{"compound": "cubic Mn-Co-Al compound Mn2CoAl", "space_group": "F-43m, no. 216", "system": "Ru_Co defect, 1 in every 8 substituted", "method": "TM", "remark": "doubtful: it includes the strain energy of another functional's geometry", "energy of substitution [eV]": -0.15}
{"compound": "orthorhombic Y-Pd-Ni compound Y6PdNi", "space_group": "Pmc21, no. 26", "system": "Ti_Y defect (site 2 of 4), 1 in every 24 substituted", "method": "r2SCAN", "remark": "doubtful: the cells may be in different spin or electronic states, so their differences needn't come from the stated change", "energy of substitution [eV]": 0.85}
{"compound": "trigonal gold tin arsenide AuSnAs", "space_group": "P3m1, no. 156", "system": "Pb_Sn defect, 1 in every 9 substituted", "method": "PBEsol", "energy of substitution [eV]": 0.34}
{"compound": "SrMg2PtGe", "space_group": "I4mm", "system": "In substituting for Mg, 1 in 10", "method": "r2SCAN+rVV10", "energy of substitution [eV]": -0.33}
{"compound": "L12 Pt3Sn", "system": "Li_Sn defect, 1 in every 8 substituted", "method": "r2SCAN+rVV10", "remark": "doubtful: it includes the strain energy of another functional's geometry", "energy of substitution [eV]": -0.06}
{"compound": "tetragonal W-Pd-Cu compound WPd3Cu2", "space_group": "P4/mmm, no. 123", "system": "Ag_Cu defect, 1 in every 8 substituted", "method": "HSE06", "energy of substitution [eV]": 0.41}
{"compound": "Zr2VCN2", "space_group": "P3m1", "system": "Fe substituting for V, 1 in 4", "method": "PBEsol", "energy of substitution [eV]": 2.19}
{"compound": "hexagonal zinc telluride", "space_group": "P6422, no. 181", "system": "Be_Zn defect, 1 in every 12 substituted", "method": "PBEsol", "energy of substitution [eV]": 0.36}
{"compound": "monoclinic Sn3Ge5Se2Te6", "space_group": "Cm, no. 8", "system": "Sb_Te defect (site 1 of 6), 1 in every 18 substituted", "method": "HSE06", "remark": "doubtful: it includes the strain energy of another functional's geometry", "energy of substitution [eV]": 0.81}
{"compound": "rhombohedral Ti-V-Mo compound Ti2VMo2", "space_group": "R-3m, no. 166", "system": "Nb_Ti defect, 1 in every 14 substituted", "method": "r2SCAN", "energy of substitution [eV]": 0.02}
{"compound": "monoclinic magnesium cadmium mercury telluride MgCd2HgTe4", "space_group": "Pm, no. 6", "system": "Cl_Te defect (next to 1 Cd, 2 Hg and 1 Mg), 1 in every 16 substituted", "method": "r2SCAN", "remark": "doubtful", "energy of substitution [eV]": -0.33}
{"compound": "rock salt gallium telluride", "space_group": "Fm-3m, no. 225", "system": "Ge_Ga defect, 1 in every 27 substituted", "method": "PBEsol", "energy of substitution [eV]": 0.34}
{"compound": "tetragonal SnGe2As4", "space_group": "P-42m, no. 111", "system": "Ga_Sn defect, 1 in every 4 substituted", "method": "HSE06", "remark": "doubtful: it includes the strain energy of another functional's geometry", "energy of substitution [eV]": 0.16}
{"compound": "trigonal Mg-Au compound Mg3Au", "space_group": "P31m, no. 157", "system": "Ni_Au defect, 1 in every 18 substituted", "method": "PET-OMat-S (machine-learned potential)", "energy of substitution [eV]": 1.25}
{"compound": "tetragonal calcium disilicide", "space_group": "I41/amd, no. 141", "system": "La_Ca defect, 1 in every 10 substituted", "method": "r2SCAN+SOC", "remark": "doubtful: it includes the strain energy of another functional's geometry", "energy of substitution [eV]": -0.98}
{"compound": "orthorhombic Mg-Pt-Pd-Au compound MgPtPdAu", "space_group": "Pmmm, no. 47", "system": "Cd_Mg defect, 1 in every 8 substituted", "method": "PBEsol", "energy of substitution [eV]": 1.17}
{"compound": "Mg2SnSiN4", "space_group": "P21", "system": "As substituting for N (site 4 of 4), 1 in 16", "method": "PBEsol", "energy of substitution [eV]": 2.37}
{"compound": "tetragonal Ba-Mg-Sn compound BaMg6Sn2", "space_group": "P4/mmm, no. 123", "system": "Li_Mg defect (14-fold site), 1 in every 24 substituted", "method": "r2SCAN+SOC", "energy of substitution [eV]": -0.25}
{"compound": "AlB2-type scandium diboride", "space_group": "P6/mmm, no. 191", "system": "vanadium dopant on a Sc site, 1 in every 8 substituted", "method": "PBEsol", "energy of substitution [eV]": 0.15}
{"compound": "tetragonal Rh-Co-Al compound RhCo3Al4", "space_group": "P4/mmm, no. 123", "system": "Ni_Rh defect, 1 in every 4 substituted", "method": "SevenNet-0 (machine-learned potential)", "energy of substitution [eV]": 0.93}
{"compound": "hexagonal lanthanum rhodium silicide La2RhSi3", "space_group": "P6/mmm, no. 191", "system": "Al_Si defect, 1 in every 12 substituted", "method": "LDA", "remark": "doubtful: it includes the strain energy of another functional's geometry", "energy of substitution [eV]": 0.88}
{"compound": "TaV2MoO6", "space_group": "P1", "system": "F substituting for O (site 2 of 2), 1 in 18", "method": "PBEsol", "remark": "doubtful", "energy of substitution [eV]": 1.26}
{"compound": "tetragonal Ta-V-Rh compound TaVRh6", "space_group": "P4/mmm, no. 123", "system": "Ti_Ta defect, 1 in every 4 substituted", "method": "r2SCAN+D3(BJ)-ATM", "energy of substitution [eV]": -0.29}
{"compound": "monoclinic Ga2Al4N3P3", "space_group": "Cm, no. 8", "system": "Fe_Ga defect (4-fold site), 1 in every 4 substituted", "method": "r2SCAN", "energy of substitution [eV]": 1.28}